Relaxed structures from a DFT study of the reaction SiH2Cl2 → SiH2Cl* + Cl* (dissociative adsorption) on bare Cu(110)

They can include metastable forms and reference structures, such as a clean host or a free molecule. Learned potentials proposed many of the starting structures, and made any amorphous part.

A slab (Cl2Cu72H2Si), relaxed in r2SCAN+rVV10 with the first 24 atoms held:
77
Lattice="10.07 0 0 0 10.6809 0 0 0 25" pbc="T T F"
Cu 1.259 1.78 6
Cu 3.776 1.78 6
Cu 6.294 1.78 6
Cu 8.811 1.78 6
Cu 1.259 5.34 6
Cu 3.776 5.34 6
Cu 6.294 5.34 6
Cu 8.811 5.34 6
Cu 1.259 8.901 6
Cu 3.776 8.901 6
Cu 6.294 8.901 6
Cu 8.811 8.901 6
Cu 0 0 7.259
Cu 2.518 0 7.259
Cu 5.035 0 7.259
Cu 7.552 0 7.259
Cu 0 3.56 7.259
Cu 2.518 3.56 7.259
Cu 5.035 3.56 7.259
Cu 7.552 3.56 7.259
Cu 0 7.121 7.259
Cu 2.518 7.121 7.259
Cu 5.035 7.121 7.259
Cu 7.552 7.121 7.259
Cu 1.259 1.779 8.516
Cu 3.772 1.779 8.519
Cu 6.294 1.776 8.513
Cu 8.815 1.779 8.519
Cu 1.259 5.345 8.494
Cu 3.777 5.338 8.506
Cu 6.294 5.342 8.521
Cu 8.81 5.338 8.506
Cu 1.259 8.898 8.509
Cu 3.778 8.903 8.51
Cu 6.294 8.902 8.527
Cu 8.81 8.903 8.51
Cu 5.035 0.006 9.759
Cu 7.552 0.005 9.759
Cu 5.041 3.547 9.753
Cu 7.547 3.548 9.754
Cu 0.001 3.556 9.776
Cu 2.516 3.555 9.777
Cu 2.526 7.128 9.78
Cu 5.034 7.124 9.769
Cu 7.553 7.124 9.769
Cu 10.061 7.128 9.781
Cu 0.001 10.676 9.76
Cu 2.516 10.676 9.759
Cu 1.258 5.348 11
Cu 3.793 5.325 11.033
Cu 8.794 5.326 11.034
Cu 1.258 1.77 11.071
Cu 3.768 1.778 11.083
Cu 6.294 1.77 11.071
Cu 8.818 1.777 11.083
Cu 6.293 5.333 11.066
Cu 1.258 8.89 11.07
Cu 3.788 8.913 11.059
Cu 6.293 8.909 11.084
Cu 8.8 8.912 11.06
Cu 5.035 0.006 12.22
Cu 7.552 0.005 12.22
Cu 5.041 3.549 12.202
Cu 7.546 3.55 12.203
Cu 2.524 3.563 12.23
Cu 10.062 3.563 12.227
Cu 5.039 7.116 12.209
Cu 7.547 7.117 12.208
Cu -0.001 10.669 12.209
Cu 2.517 10.669 12.209
Cu 2.558 7.134 12.255
Cu 10.031 7.132 12.258
H 2.941 6.618 13.732
H 9.666 6.612 13.744
Si 1.265 6.493 13.999
Cl 1.273 4.368 14.38
Cl 1.272 7.365 15.856

A slab (Cl2Cu72H2Si), relaxed in r2SCAN+rVV10 with the first 24 atoms held:
77
Lattice="10.07 0 0 0 10.6809 0 0 0 25" pbc="T T F"
Cu 1.259 1.78 6
Cu 3.776 1.78 6
Cu 6.294 1.78 6
Cu 8.811 1.78 6
Cu 1.259 5.34 6
Cu 3.776 5.34 6
Cu 6.294 5.34 6
Cu 8.811 5.34 6
Cu 1.259 8.901 6
Cu 3.776 8.901 6
Cu 6.294 8.901 6
Cu 8.811 8.901 6
Cu 0 0 7.259
Cu 2.518 0 7.259
Cu 5.035 0 7.259
Cu 7.552 0 7.259
Cu 0 3.56 7.259
Cu 2.518 3.56 7.259
Cu 5.035 3.56 7.259
Cu 7.552 3.56 7.259
Cu 0 7.121 7.259
Cu 2.518 7.121 7.259
Cu 5.035 7.121 7.259
Cu 7.552 7.121 7.259
Cu 1.259 1.779 8.517
Cu 3.772 1.779 8.52
Cu 6.294 1.776 8.514
Cu 8.815 1.779 8.52
Cu 1.259 5.345 8.495
Cu 3.777 5.338 8.507
Cu 6.294 5.342 8.522
Cu 8.81 5.339 8.507
Cu 1.259 8.898 8.509
Cu 3.778 8.903 8.511
Cu 6.293 8.902 8.528
Cu 8.809 8.903 8.511
Cu 5.035 0.006 9.76
Cu 7.553 0.006 9.76
Cu 5.041 3.547 9.755
Cu 7.547 3.548 9.754
Cu 0.002 3.556 9.777
Cu 2.516 3.556 9.778
Cu 2.526 7.128 9.782
Cu 5.034 7.124 9.77
Cu 7.553 7.124 9.77
Cu 10.061 7.128 9.782
Cu 0.001 10.676 9.761
Cu 2.516 10.677 9.761
Cu 1.259 5.348 11.002
Cu 3.793 5.325 11.035
Cu 8.794 5.326 11.035
Cu 1.259 1.77 11.073
Cu 3.769 1.778 11.085
Cu 6.294 1.771 11.072
Cu 8.819 1.778 11.085
Cu 6.294 5.332 11.067
Cu 1.259 8.891 11.07
Cu 3.788 8.913 11.06
Cu 6.294 8.909 11.085
Cu 8.8 8.912 11.061
Cu 5.035 0.006 12.221
Cu 7.552 0.006 12.221
Cu 5.041 3.549 12.204
Cu 7.546 3.549 12.204
Cu 2.523 3.563 12.229
Cu 10.063 3.563 12.228
Cu 5.04 7.116 12.21
Cu 7.547 7.116 12.209
Cu 0 10.669 12.211
Cu 2.518 10.669 12.21
Cu 2.558 7.133 12.255
Cu 10.03 7.133 12.257
H 2.934 6.623 13.739
H 9.662 6.621 13.743
Si 1.262 6.5 14.002
Cl 1.264 4.379 14.393
Cl 1.266 7.385 15.854

A slab (Cl2Cu72H2Si), relaxed in r2SCAN+rVV10 with the first 24 atoms held:
77
Lattice="10.07 0 0 0 10.6809 0 0 0 25" pbc="T T F"
Cu 1.259 1.78 6
Cu 3.776 1.78 6
Cu 6.294 1.78 6
Cu 8.811 1.78 6
Cu 1.259 5.34 6
Cu 3.776 5.34 6
Cu 6.294 5.34 6
Cu 8.811 5.34 6
Cu 1.259 8.901 6
Cu 3.776 8.901 6
Cu 6.294 8.901 6
Cu 8.811 8.901 6
Cu 0 0 7.259
Cu 2.518 0 7.259
Cu 5.035 0 7.259
Cu 7.552 0 7.259
Cu 0 3.56 7.259
Cu 2.518 3.56 7.259
Cu 5.035 3.56 7.259
Cu 7.552 3.56 7.259
Cu 0 7.121 7.259
Cu 2.518 7.121 7.259
Cu 5.035 7.121 7.259
Cu 7.552 7.121 7.259
Cu 1.259 1.784 8.505
Cu 3.774 1.787 8.506
Cu 6.294 1.789 8.512
Cu 8.813 1.783 8.516
Cu 1.259 5.337 8.505
Cu 3.775 5.333 8.506
Cu 6.294 5.332 8.512
Cu 8.813 5.337 8.516
Cu 1.261 8.901 8.529
Cu 3.774 8.901 8.501
Cu 6.292 8.901 8.521
Cu 8.814 8.901 8.516
Cu 2.516 0.007 9.786
Cu 5.04 0.012 9.757
Cu 7.553 0.01 9.754
Cu 10.066 0.01 9.753
Cu -0.001 3.56 9.759
Cu 2.514 3.56 9.794
Cu 5.038 3.56 9.794
Cu 7.559 3.56 9.762
Cu 2.516 7.114 9.786
Cu 5.039 7.108 9.757
Cu 7.553 7.11 9.754
Cu 10.066 7.111 9.753
Cu 3.776 1.785 11.039
Cu 3.776 5.336 11.039
Cu 3.799 8.901 11.007
Cu 8.779 8.901 11.041
Cu 1.261 1.788 11.061
Cu 6.299 1.799 11.063
Cu 8.82 1.773 11.073
Cu 1.261 5.333 11.061
Cu 6.298 5.322 11.062
Cu 8.82 5.348 11.073
Cu 1.238 8.901 11.054
Cu 6.298 8.901 11.066
Cu 5.05 0.009 12.187
Cu 7.551 0.008 12.201
Cu 7.574 3.56 12.207
Cu 10.066 3.56 12.201
Cu 5.05 7.112 12.187
Cu 7.551 7.112 12.201
Cu 10.063 7.137 12.217
Cu 10.063 10.665 12.217
Cu 2.541 0.044 12.273
Cu 2.498 3.56 12.3
Cu 5.067 3.561 12.305
Cu 2.541 7.077 12.273
Si 1.594 8.9 13.395
H 2.674 7.76 13.803
H 2.671 10.041 13.804
Cl 3.781 3.567 14.138
Cl 0.351 8.899 15.067

A slab (Cl2Cu72H2Si), relaxed in r2SCAN+rVV10 with the first 24 atoms held:
77
Lattice="10.07 0 0 0 10.6809 0 0 0 25" pbc="T T F"
Cu 1.259 1.78 6
Cu 3.776 1.78 6
Cu 6.294 1.78 6
Cu 8.811 1.78 6
Cu 1.259 5.34 6
Cu 3.776 5.34 6
Cu 6.294 5.34 6
Cu 8.811 5.34 6
Cu 1.259 8.901 6
Cu 3.776 8.901 6
Cu 6.294 8.901 6
Cu 8.811 8.901 6
Cu 0 0 7.259
Cu 2.518 0 7.259
Cu 5.035 0 7.259
Cu 7.552 0 7.259
Cu 0 3.56 7.259
Cu 2.518 3.56 7.259
Cu 5.035 3.56 7.259
Cu 7.552 3.56 7.259
Cu 0 7.121 7.259
Cu 2.518 7.121 7.259
Cu 5.035 7.121 7.259
Cu 7.552 7.121 7.259
Cu 1.265 1.79 8.514
Cu 3.777 1.781 8.518
Cu 6.29 1.789 8.519
Cu 8.811 1.79 8.515
Cu 1.265 5.331 8.514
Cu 3.777 5.339 8.518
Cu 6.29 5.331 8.519
Cu 8.811 5.33 8.515
Cu 1.261 8.901 8.533
Cu 3.774 8.901 8.497
Cu 6.288 8.901 8.495
Cu 8.814 8.901 8.503
Cu 0 0.021 9.748
Cu 0 7.099 9.747
Cu 2.515 0.018 9.794
Cu 5.034 0.016 9.787
Cu 7.555 0.025 9.753
Cu 2.537 3.56 9.774
Cu 5.034 3.56 9.774
Cu 7.545 3.56 9.772
Cu 10.068 3.56 9.761
Cu 2.516 7.102 9.794
Cu 5.034 7.105 9.787
Cu 7.555 7.096 9.753
Cu 1.24 8.901 11.05
Cu 3.764 8.901 10.972
Cu 6.323 8.901 10.953
Cu 8.799 8.9 11
Cu 1.26 1.792 11.069
Cu 3.796 1.752 11.115
Cu 6.284 1.766 11.098
Cu 8.815 1.785 11.086
Cu 1.261 5.329 11.068
Cu 8.814 5.335 11.086
Cu 3.796 5.369 11.115
Cu 6.285 5.355 11.097
Cu 0.004 3.561 12.219
Cu 2.528 3.56 12.213
Cu 5.041 3.56 12.222
Cu 7.551 3.56 12.219
Cu 7.577 7.129 12.192
Cu 10.06 7.136 12.21
Cu 7.577 10.672 12.192
Cu 10.06 10.664 12.21
Cu 2.512 0.049 12.296
Cu 2.512 7.072 12.296
Cu 5.06 7.203 12.288
Cu 5.06 10.598 12.289
Si 1.534 8.901 13.4
H 2.588 7.764 13.832
Cl 5.563 8.9 13.829
H 2.588 10.039 13.832
Cl 0.246 8.901 15.042

A slab (Cl2Cu72H2Si), relaxed in r2SCAN+rVV10 with the first 24 atoms held:
77
Lattice="10.07 0 0 0 10.6809 0 0 0 25" pbc="T T F"
Cu 1.259 1.78 6
Cu 3.776 1.78 6
Cu 6.294 1.78 6
Cu 8.811 1.78 6
Cu 1.259 5.34 6
Cu 3.776 5.34 6
Cu 6.294 5.34 6
Cu 8.811 5.34 6
Cu 1.259 8.901 6
Cu 3.776 8.901 6
Cu 6.294 8.901 6
Cu 8.811 8.901 6
Cu 0 0 7.259
Cu 2.518 0 7.259
Cu 5.035 0 7.259
Cu 7.552 0 7.259
Cu 0 3.56 7.259
Cu 2.518 3.56 7.259
Cu 5.035 3.56 7.259
Cu 7.552 3.56 7.259
Cu 0 7.121 7.259
Cu 2.518 7.121 7.259
Cu 5.035 7.121 7.259
Cu 7.552 7.121 7.259
Cu 1.259 1.776 8.537
Cu 3.772 1.775 8.514
Cu 6.294 1.778 8.512
Cu 8.814 1.778 8.505
Cu 1.26 5.338 8.512
Cu 3.771 5.34 8.519
Cu 6.293 5.342 8.519
Cu 8.813 5.337 8.508
Cu 1.257 8.91 8.509
Cu 3.774 8.907 8.505
Cu 6.293 8.9 8.507
Cu 8.814 8.904 8.516
Cu 7.551 7.123 9.75
Cu 2.517 3.562 9.767
Cu 5.033 3.566 9.758
Cu 7.551 3.566 9.76
Cu 10.068 3.559 9.784
Cu 0 7.123 9.753
Cu 2.511 7.119 9.758
Cu 5.032 7.115 9.756
Cu 0 10.68 9.805
Cu 2.522 10.677 9.796
Cu 5.037 10.675 9.789
Cu 7.55 10.67 9.758
Cu 3.803 1.778 11.036
Cu 8.787 1.78 11.011
Cu 3.77 8.887 11.023
Cu 6.295 8.887 11.048
Cu 1.277 1.764 11.098
Cu 6.289 1.769 11.069
Cu 1.25 5.338 11.06
Cu 3.76 5.333 11.084
Cu 6.286 5.35 11.068
Cu 8.799 5.358 11.053
Cu 1.258 8.904 11.066
Cu 8.822 8.892 11.075
Cu 2.504 3.545 12.238
Cu 5.025 3.564 12.202
Cu 7.521 3.574 12.196
Cu 2.509 7.111 12.202
Cu 5.028 7.113 12.204
Cu 7.546 7.122 12.208
Cu 10.068 7.113 12.206
Cu 7.56 10.665 12.184
Cu 2.518 0.01 12.318
Cu 10.007 3.639 12.262
Cu 10.05 10.639 12.319
Cu 5.075 10.663 12.275
Si 0.856 1.868 13.437
H 9.708 2.93 13.721
H 9.941 0.67 13.866
Cl 3.86 10.179 14.08
Cl 1.954 2.208 15.167

A slab (Cl2Cu72H2Si), relaxed in r2SCAN+rVV10 with the first 24 atoms held:
77
Lattice="10.07 0 0 0 10.6809 0 0 0 25" pbc="T T F"
Cu 1.259 1.78 6
Cu 3.776 1.78 6
Cu 6.294 1.78 6
Cu 8.811 1.78 6
Cu 1.259 5.34 6
Cu 3.776 5.34 6
Cu 6.294 5.34 6
Cu 8.811 5.34 6
Cu 1.259 8.901 6
Cu 3.776 8.901 6
Cu 6.294 8.901 6
Cu 8.811 8.901 6
Cu 0 0 7.259
Cu 2.518 0 7.259
Cu 5.035 0 7.259
Cu 7.552 0 7.259
Cu 0 3.56 7.259
Cu 2.518 3.56 7.259
Cu 5.035 3.56 7.259
Cu 7.552 3.56 7.259
Cu 0 7.121 7.259
Cu 2.518 7.121 7.259
Cu 5.035 7.121 7.259
Cu 7.552 7.121 7.259
Cu 1.259 1.783 8.509
Cu 3.776 1.777 8.502
Cu 6.292 1.78 8.505
Cu 8.812 1.78 8.519
Cu 1.26 5.345 8.511
Cu 3.777 5.349 8.507
Cu 6.294 5.344 8.51
Cu 8.81 5.345 8.515
Cu 1.256 8.893 8.504
Cu 3.777 8.893 8.508
Cu 6.295 8.898 8.505
Cu 8.813 8.899 8.522
Cu 2.514 3.567 9.78
Cu 5.039 3.568 9.779
Cu 7.556 3.568 9.752
Cu 10.064 3.572 9.751
Cu 0 7.117 9.759
Cu 2.513 7.123 9.801
Cu 5.042 7.121 9.799
Cu 7.552 7.12 9.758
Cu 0.006 10.677 9.762
Cu 2.507 10.669 9.757
Cu 5.04 10.672 9.792
Cu 7.553 10.676 9.758
Cu 1.241 1.793 11.04
Cu 3.779 1.777 10.995
Cu 6.306 1.784 11.039
Cu 3.776 5.343 11.032
Cu 3.78 8.906 11.036
Cu 8.811 1.783 11.063
Cu 1.264 5.347 11.075
Cu 6.288 5.345 11.075
Cu 8.811 5.344 11.063
Cu 1.264 8.898 11.065
Cu 6.293 8.895 11.068
Cu 8.815 8.902 11.067
Cu 0.005 0.004 12.205
Cu 2.492 0.025 12.224
Cu 7.569 0 12.195
Cu 2.504 3.558 12.235
Cu 5.043 3.551 12.232
Cu 7.557 3.564 12.194
Cu 10.061 3.568 12.197
Cu 7.564 7.121 12.199
Cu 10.062 7.122 12.201
Cu 5.068 0.005 12.281
Cu 2.499 7.127 12.302
Cu 5.055 7.127 12.299
H 5.212 0.425 13.938
Si 3.645 0.732 14.024
Cl 3.78 7.085 14.152
Cl 3.813 2.92 14.302
H 3.426 0.356 15.445
